Relaxed structures from a DFT study of S on N's site at the perfect basal screw dislocation in AlN (P63mc)

They can include metastable forms and reference structures, such as a clean host or a free molecule. Learned potentials proposed many of the starting structures, and made any amorphous part.

The defect in the dipole's cell (Al288N287S, charge +1), relaxed in r2SCAN:
576
Lattice="16.2484 -14.9327 1.5532 16.1962 14.9327 -1.5536 0 0 12.4276" pbc="T T T"
N 22.724 7.171 -0.656
Al 10.135 7.765 -0.599
Al 20.929 7.769 -0.48
N 20.935 9.667 -0.458
Al 11.936 10.243 -0.451
N 20.927 4.709 -0.372
Al 11.945 5.289 -0.387
N 11.931 7.183 -0.439
N 17.327 7.186 -0.368
Al 15.533 7.773 -0.361
N 15.534 9.667 -0.362
Al 17.328 10.255 -0.357
N 15.537 4.697 -0.281
Al 17.329 5.293 -0.293
N 17.326 12.151 -0.287
Al 15.533 12.736 -0.263
N 11.929 2.199 -0.16
Al 20.903 2.813 -0.222
N 17.316 2.212 -0.117
Al 15.528 2.804 -0.13
N 15.562 -0.276 0.126
Al 17.346 0.324 0.103
N 20.941 -0.3 0.184
Al 11.955 0.305 0.166
N 3.778 2.197 0.183
Al 29.056 2.781 0.181
N 17.35 -2.78 0.29
Al 15.568 -2.155 0.288
Al 22.703 0.326 0.253
N 25.394 2.183 0.321
N 11.958 -2.8 0.364
Al 20.962 -2.194 0.39
N 10.202 -0.307 0.353
Al 10.168 -2.189 0.506
Al 7.446 2.789 0.519
N 10.138 -5.279 0.634
Al 22.774 -4.674 0.629
N 22.748 -2.775 0.596
N 7.445 4.684 0.582
Al 25.439 5.267 0.605
N 26.388 -5.271 0.931
Al 6.53 -4.674 0.93
N 9.219 7.173 0.94
Al 23.635 7.761 0.874
N 6.523 -2.774 0.96
Al 23.66 2.788 1.038
N 23.656 4.684 0.975
Al 9.23 5.274 0.952
Al 26.399 -2.196 1.053
N 20.02 7.189 1.091
Al 12.839 7.769 1.122
N 12.842 9.661 1.109
Al 20.023 10.254 1.112
N 28.184 -2.799 1.199
Al 4.732 -2.2 1.172
N 26.419 -0.311 1.204
N 9.181 2.187 1.235
N 12.849 4.695 1.194
Al 20.02 5.298 1.181
N 14.634 7.183 1.194
Al 18.226 7.775 1.178
N 18.228 9.669 1.188
Al 14.634 10.252 1.193
Al 6.483 0.324 1.304
N 18.229 4.704 1.269
Al 14.64 5.29 1.257
N 14.634 12.147 1.274
Al 18.227 12.738 1.273
N 4.723 -0.303 1.374
N 31.781 -0.299 1.437
Al 28.177 0.284 1.398
N 14.626 2.206 1.441
N 19.993 2.203 1.372
Al 12.839 2.805 1.378
Al 18.216 2.81 1.413
Al 1.122 0.295 1.461
N 14.648 -12.748 1.674
Al 18.247 -12.142 1.7
N 12.875 -0.299 1.729
N 18.247 -0.294 1.676
Al 14.649 0.313 1.66
Al 20.03 0.315 1.689
N 28.144 2.186 1.719
N 18.261 -10.24 1.842
N 14.657 -2.79 1.839
Al 18.258 -2.191 1.841
Al 4.687 2.804 1.778
N 12.87 -10.254 1.916
Al 14.661 -9.667 1.859
Al 20.054 -9.646 1.928
N 14.653 -7.768 1.919
Al 18.258 -7.168 1.931
N 18.261 -5.271 1.921
N 20.045 -2.787 1.938
Al 12.862 -2.192 1.888
Al 9.222 0.277 1.9
N 6.441 2.176 1.938
Al 26.369 2.791 1.885
N 20.051 -7.751 2.016
Al 12.856 -7.179 1.991
N 12.859 -5.28 2.008
Al 14.653 -4.685 1.96
Al 20.061 -4.684 1.999
N 23.721 -0.295 1.951
N 9.235 -2.78 2.103
N 26.373 4.679 2.11
Al 6.511 5.269 2.123
N 9.233 -7.766 2.172
Al 23.676 -7.171 2.236
N 23.684 -5.268 2.204
Al 9.231 -4.68 2.2
Al 23.68 -2.189 2.162
N 7.445 -5.268 2.462
Al 25.476 -4.679 2.469
Al 7.451 -2.188 2.502
Al 22.721 5.271 2.538
N 22.72 7.17 2.451
Al 10.137 7.765 2.507
N 25.46 -2.779 2.562
N 10.161 4.685 2.551
Al 20.928 7.77 2.627
N 20.931 9.667 2.649
N 3.822 -2.783 2.725
N 7.504 -0.294 2.711
N 22.654 2.175 2.723
N 20.926 4.706 2.734
Al 11.946 5.289 2.72
N 11.932 7.182 2.668
N 17.327 7.187 2.74
Al 15.533 7.774 2.747
N 15.535 9.668 2.746
Al 11.938 10.244 2.656
Al 29.089 -2.2 2.779
Al 25.442 0.27 2.765
Al 10.155 2.801 2.776
N 15.539 4.697 2.826
Al 17.329 5.294 2.815
Al 17.328 10.258 2.75
N 17.325 12.154 2.82
Al 15.532 12.74 2.844
N 29.094 -0.304 2.934
N 11.93 2.193 2.944
Al 20.901 2.81 2.883
N 2.028 -0.296 2.988
Al 3.81 0.307 2.974
Al 30.872 0.288 3.007
N 17.316 2.203 2.988
Al 15.529 2.803 2.976
N 17.344 -12.737 3.227
Al 15.555 -12.151 3.24
N 15.557 -0.292 3.226
Al 17.343 0.309 3.203
N 20.94 -0.303 3.29
Al 11.957 0.295 3.267
N 3.778 2.199 3.289
Al 29.056 2.784 3.285
N 15.567 -10.251 3.39
Al 17.359 -9.655 3.401
N 17.35 -2.786 3.398
Al 15.56 -2.184 3.373
Al 22.702 0.324 3.358
N 25.394 2.184 3.426
N 20.962 -10.23 3.481
Al 11.962 -9.659 3.496
N 11.948 -7.761 3.549
N 17.355 -7.757 3.476
Al 15.56 -7.18 3.469
N 15.57 -5.284 3.473
Al 17.363 -4.682 3.467
N 11.96 -2.8 3.467
Al 20.957 -2.199 3.491
N 10.201 -0.308 3.459
Al 20.964 -7.17 3.587
N 20.969 -5.271 3.565
Al 11.945 -4.691 3.564
Al 10.171 -2.192 3.61
Al 7.447 2.789 3.624
Al 10.148 -7.176 3.708
N 10.154 -5.275 3.733
Al 22.765 -4.675 3.73
N 22.745 -2.776 3.702
N 7.446 4.684 3.686
Al 25.437 5.267 3.708
N 22.756 -7.763 3.763
N 26.392 -5.27 4.036
Al 6.524 -4.673 4.037
N 9.221 7.173 4.045
Al 23.633 7.762 3.978
N 6.52 -2.774 4.066
Al 23.658 2.788 4.143
N 23.654 4.683 4.08
Al 9.231 5.274 4.057
Al 26.4 -2.195 4.159
N 20.02 7.189 4.198
Al 12.84 7.77 4.229
N 12.843 9.662 4.216
Al 20.023 10.254 4.22
N 28.186 -2.796 4.305
Al 4.73 -2.2 4.278
N 26.419 -0.31 4.31
N 9.182 2.187 4.341
N 12.849 4.692 4.3
Al 20.019 5.297 4.287
N 14.633 7.182 4.301
Al 18.226 7.776 4.285
N 18.229 9.67 4.295
Al 14.634 10.254 4.3
Al 6.482 0.324 4.41
N 18.229 4.701 4.375
Al 14.64 5.289 4.364
N 14.634 12.149 4.381
Al 18.227 12.74 4.382
N 4.722 -0.302 4.479
N 31.78 -0.293 4.544
Al 28.177 0.284 4.502
N 14.627 2.202 4.546
N 19.994 2.202 4.479
Al 12.839 2.801 4.482
Al 18.215 2.806 4.517
Al 1.123 0.294 4.565
N 14.649 -12.743 4.774
Al 18.246 -12.141 4.802
N 12.875 -0.3 4.837
N 18.247 -0.294 4.782
Al 14.65 0.308 4.759
Al 20.03 0.314 4.793
N 28.142 2.185 4.822
N 18.261 -10.239 4.946
N 14.657 -2.788 4.939
Al 18.257 -2.191 4.94
Al 4.689 2.802 4.883
N 12.87 -10.251 5.021
Al 14.661 -9.665 4.951
Al 20.054 -9.646 5.033
N 14.653 -7.766 5.017
Al 18.259 -7.168 5.037
N 18.262 -5.27 5.03
Al 14.654 -4.684 4.984
N 20.045 -2.786 5.045
Al 12.861 -2.192 4.988
Al 9.221 0.277 5.004
N 6.442 2.176 5.044
Al 26.366 2.792 4.99
N 20.051 -7.751 5.123
Al 12.856 -7.178 5.092
N 12.861 -5.277 5.107
Al 20.062 -4.683 5.098
N 23.722 -0.295 5.057
N 9.233 -2.781 5.207
N 26.368 4.679 5.214
Al 6.515 5.268 5.228
N 9.231 -7.766 5.274
Al 23.678 -7.171 5.339
N 23.688 -5.269 5.303
Al 9.225 -4.681 5.295
Al 23.681 -2.189 5.265
N 7.441 -5.268 5.564
Al 25.48 -4.679 5.572
Al 7.449 -2.188 5.607
Al 22.722 5.272 5.644
N 22.723 7.171 5.559
Al 10.137 7.765 5.614
N 25.461 -2.779 5.667
N 10.16 4.685 5.658
Al 20.929 7.77 5.734
N 3.821 -2.782 5.832
N 7.503 -0.294 5.817
N 22.655 2.176 5.829
N 20.926 4.707 5.84
Al 11.945 5.288 5.827
N 11.932 7.182 5.775
N 17.327 7.186 5.846
N 20.934 9.667 5.756
Al 11.938 10.245 5.762
Al 29.09 -2.197 5.886
Al 25.442 0.27 5.871
Al 10.154 2.801 5.883
N 15.538 4.695 5.933
Al 17.329 5.292 5.921
Al 15.533 7.774 5.853
N 15.535 9.667 5.852
Al 17.328 10.258 5.857
N 17.325 12.154 5.927
N 29.095 -0.299 6.042
Al 20.902 2.811 5.989
Al 15.532 12.741 5.951
N 2.027 -0.292 6.097
Al 3.812 0.304 6.082
Al 30.873 0.295 6.115
N 11.93 2.196 6.05
N 17.317 2.208 6.094
Al 15.528 2.801 6.083
N 17.346 -12.741 6.331
Al 15.558 -12.159 6.337
N 15.56 -0.28 6.33
Al 17.346 0.318 6.305
N 20.941 -0.301 6.397
Al 11.954 0.3 6.37
N 3.782 2.194 6.396
Al 29.047 2.773 6.391
N 15.571 -10.263 6.481
Al 17.36 -9.659 6.504
N 15.557 -5.277 6.531
N 17.35 -2.78 6.508
Al 15.566 -2.162 6.459
Al 22.704 0.326 6.464
N 25.395 2.184 6.534
N 20.966 -10.231 6.584
Al 11.955 -9.662 6.597
N 11.943 -7.763 6.65
N 17.352 -7.755 6.587
Al 15.555 -7.184 6.566
Al 11.904 -4.692 6.642
Al 17.362 -4.675 6.568
N 11.955 -2.799 6.571
Al 20.964 -2.195 6.593
N 10.2 -0.307 6.565
Al 20.973 -7.173 6.688
N 20.991 -5.275 6.656
Al 10.164 -2.19 6.714
Al 7.446 2.788 6.731
Al 10.142 -7.179 6.811
N 10.133 -5.279 6.83
Al 22.78 -4.674 6.829
N 22.75 -2.776 6.807
N 7.445 4.684 6.794
Al 25.439 5.268 6.816
N 22.762 -7.765 6.868
N 26.39 -5.27 7.143
Al 6.529 -4.674 7.144
Al 23.637 7.762 7.087
N 6.523 -2.775 7.173
Al 23.659 2.789 7.25
N 23.656 4.685 7.187
Al 9.23 5.275 7.164
N 9.22 7.173 7.152
Al 26.399 -2.197 7.265
N 20.021 7.188 7.305
Al 12.839 7.77 7.336
N 12.842 9.661 7.323
Al 20.024 10.254 7.327
N 28.186 -2.795 7.412
Al 4.732 -2.201 7.386
N 26.418 -0.312 7.417
N 9.182 2.188 7.449
N 12.849 4.692 7.407
Al 20.02 5.296 7.394
N 14.633 7.183 7.407
Al 18.226 7.775 7.391
N 18.229 9.67 7.402
Al 14.634 10.253 7.406
Al 6.484 0.323 7.517
N 18.229 4.702 7.483
Al 14.64 5.289 7.471
N 14.634 12.149 7.487
Al 18.227 12.74 7.487
N 4.724 -0.304 7.587
Al 28.175 0.28 7.612
N 19.996 2.207 7.586
Al 12.839 2.801 7.59
Al 18.215 2.807 7.625
N 31.78 -0.29 7.651
Al 1.121 0.301 7.675
N 14.627 2.2 7.654
N 14.651 -12.728 7.884
Al 18.252 -12.152 7.903
Al 14.513 -4.588 7.891
N 12.867 -0.284 7.944
N 18.251 -0.279 7.886
Al 14.651 0.306 7.869
Al 20.035 0.322 7.9
N 28.141 2.18 7.933
N 18.273 -10.256 8.039
Al 14.639 -9.715 8.023
N 14.642 -2.746 8.025
Al 18.272 -2.163 8.033
Al 4.689 2.8 7.992
N 12.854 -10.267 8.125
Al 20.065 -9.649 8.136
N 14.632 -7.824 8.09
Al 18.271 -7.181 8.143
N 18.313 -5.273 8.114
N 20.052 -2.786 8.148
Al 12.838 -2.164 8.095
Al 9.222 0.278 8.112
Al 26.366 2.791 8.099
N 20.062 -7.753 8.227
Al 12.85 -7.185 8.191
N 12.82 -5.281 8.184
Al 20.112 -4.682 8.184
N 23.721 -0.295 8.165
N 6.442 2.175 8.152
N 9.238 -2.781 8.315
N 26.371 4.68 8.322
Al 6.513 5.267 8.337
N 9.237 -7.764 8.384
Al 23.677 -7.172 8.447
N 23.684 -5.268 8.413
Al 9.235 -4.681 8.407
Al 23.681 -2.189 8.373
N 7.448 -5.268 8.673
Al 25.478 -4.68 8.681
Al 7.452 -2.189 8.715
N 22.724 7.172 8.665
Al 10.136 7.765 8.721
N 25.46 -2.78 8.774
N 10.159 4.687 8.765
Al 22.723 5.272 8.752
Al 20.93 7.769 8.841
N 3.822 -2.782 8.94
N 7.505 -0.295 8.924
N 22.655 2.177 8.937
N 20.928 4.709 8.948
Al 11.945 5.288 8.934
N 11.932 7.182 8.882
N 20.935 9.667 8.863
Al 11.937 10.244 8.869
Al 29.09 -2.198 8.994
Al 25.442 0.27 8.979
Al 10.153 2.804 8.99
N 15.538 4.696 9.04
Al 17.329 5.293 9.028
N 17.327 7.186 8.953
Al 15.533 7.774 8.96
N 15.535 9.668 8.959
Al 17.328 10.258 8.964
N 17.325 12.155 9.033
Al 20.904 2.814 9.097
Al 15.531 12.739 9.057
N 2.027 -0.291 9.201
N 29.095 -0.3 9.15
Al 3.813 0.303 9.189
Al 30.873 0.295 9.222
N 11.928 2.201 9.159
N 17.315 2.203 9.203
Al 15.529 2.803 9.19
N 17.343 -12.724 9.442
N 15.558 -0.301 9.443
Al 17.344 0.312 9.418
Al 15.555 -12.141 9.454
N 20.94 -0.3 9.504
Al 11.952 0.309 9.482
N 3.784 2.192 9.504
Al 29.045 2.77 9.501
N 15.565 -10.205 9.604
Al 17.408 -9.716 9.614
N 17.384 -2.742 9.614
Al 15.559 -2.193 9.588
Al 22.704 0.326 9.573
N 25.395 2.184 9.641
N 20.962 -10.233 9.694
Al 11.959 -9.664 9.709
N 17.398 -7.824 9.689
Al 15.559 -7.583 9.678
S 15.564 -5.329 9.69
Al 17.644 -4.578 9.685
N 11.965 -2.795 9.682
Al 20.962 -2.194 9.705
N 10.201 -0.308 9.673
N 11.956 -7.759 9.761
Al 20.971 -7.173 9.801
N 20.977 -5.269 9.78
Al 11.945 -4.686 9.776
Al 10.168 -2.192 9.824
Al 7.446 2.788 9.839
Al 10.151 -7.174 9.921
N 10.158 -5.274 9.944
Al 22.774 -4.674 9.943
N 22.748 -2.775 9.915
N 7.444 4.684 9.901
Al 25.44 5.268 9.924
N 22.76 -7.764 9.976
Al 23.637 7.762 10.193
N 26.388 -5.27 10.251
Al 6.53 -4.674 10.251
N 6.524 -2.775 10.28
N 23.657 4.685 10.294
Al 9.229 5.275 10.272
N 9.219 7.174 10.259
Al 26.398 -2.197 10.373
Al 23.66 2.789 10.358
N 20.021 7.189 10.412
Al 12.839 7.77 10.442
N 12.841 9.661 10.43
Al 20.025 10.253 10.434
N 28.185 -2.797 10.518
Al 4.732 -2.202 10.494
N 26.417 -0.312 10.524
N 12.85 4.694 10.515
Al 20.02 5.297 10.501
N 14.633 7.183 10.514
Al 18.226 7.775 10.498
N 18.229 9.67 10.508
Al 14.634 10.252 10.513
Al 6.484 0.322 10.625
N 9.182 2.187 10.556
N 18.229 4.702 10.589
Al 14.64 5.29 10.578
N 14.634 12.147 10.594
Al 18.228 12.736 10.596
N 4.723 -0.305 10.695
Al 28.176 0.279 10.722
N 19.996 2.208 10.692
Al 12.84 2.803 10.699
Al 18.215 2.807 10.732
N 31.778 -0.293 10.757
Al 1.123 0.29 10.785
N 14.628 2.201 10.76
N 14.652 -12.727 10.989
Al 18.253 -12.158 11.029
N 18.251 -0.274 11.004
Al 14.652 0.308 10.977
Al 20.036 0.324 11.01
N 28.143 2.18 11.044
N 12.869 -0.283 11.051
Al 4.689 2.801 11.101
N 12.849 -10.271 11.239
N 18.272 -10.262 11.176
Al 14.636 -9.726 11.216
N 14.642 -2.749 11.186
Al 12.84 -2.162 11.21
Al 18.271 -2.154 11.179
Al 9.222 0.278 11.22
Al 26.367 2.79 11.208
Al 20.062 -9.652 11.252
N 14.635 -7.833 11.27
N 20.06 -7.756 11.339
Al 12.851 -7.191 11.317
Al 18.271 -7.182 11.254
N 18.311 -5.275 11.268
Al 20.105 -4.681 11.34
N 20.05 -2.784 11.261
N 23.721 -0.295 11.272
N 6.442 2.174 11.26
N 12.815 -5.286 11.354
N 9.238 -2.781 11.424
N 26.369 4.677 11.432
Al 6.514 5.268 11.445
N 9.237 -7.764 11.489
N 23.682 -5.267 11.523
Al 9.237 -4.682 11.515
Al 14.514 -4.579 11.484
Al 23.68 -2.189 11.482
Al 23.676 -7.171 11.556
N 7.449 -5.267 11.779
Al 25.477 -4.68 11.789
Al 7.453 -2.19 11.822
N 25.46 -2.78 11.882
N 10.159 4.686 11.872
Al 22.723 5.272 11.859
N 3.823 -2.784 12.046
N 7.506 -0.296 12.032
N 22.655 2.177 12.044
Al 29.088 -2.202 12.101
Al 25.442 0.27 12.086
Al 10.153 2.802 12.097
N 2.029 -0.299 12.311
N 29.093 -0.307 12.257
Al 3.81 0.305 12.297
Al 30.871 0.285 12.332
N 17.347 -12.747 12.553
Al 15.56 -12.167 12.572
N 15.572 -10.272 12.728
Al 17.36 -9.663 12.726
N 20.965 -10.233 12.805
Al 11.955 -9.663 12.823
N 17.351 -7.757 12.791
Al 15.553 -7.186 12.797
N 15.556 -5.28 12.841
Al 17.361 -4.676 12.794
N 11.945 -7.765 12.875
Al 20.971 -7.173 12.913
N 20.985 -5.274 12.9
Al 11.911 -4.692 12.913
Al 10.145 -7.179 13.032
N 22.76 -7.765 13.084
